compound, symmetry, system, theory, result
Ba4SnF10, I4/m, "(101) surface, 10.3 Å film", PBEsol, electron affinity (EA) 0.83 eV
TiRu3RhAl3, P4mm, "(110) surface, 4.2 Å film", r2SCAN, mean distance to the closest neighbouring atom 2.527 Å; z_max − z_min of the slab's atomic positions 2.180 Å; minimum nearest-neighbour distance 2.500 Å